PBEsol predicts that BeGeHgS4 (space group I-4, No. 82) (lattice fixed to that of BeHgGeSe4) has a lowest optical phonon frequency at Γ (imaginary shown as negative) of 48.18 1/cm.
HSE03+SOC gives BaLa (space group P-3m1) an atomic volume of 50 A^3/atom.
PBEsol predicts that Mo2N3Ti2 (space group I4/mmm, No. 139) has a C33 of 672.3 GPa, a C44 of 130.6 GPa, a νH of 0.253, a longitudinal sound velocity vl (polycrystalline) of 8.573 km/s, a shear sound speed (polycrystalline) of 4.928 km/s and an elastic Debye temperature θD of 744.6 K.
PBEsol predicts that Mo2NbTi (space group Fm-3m, No. 225) has an incompressibility of 209 GPa.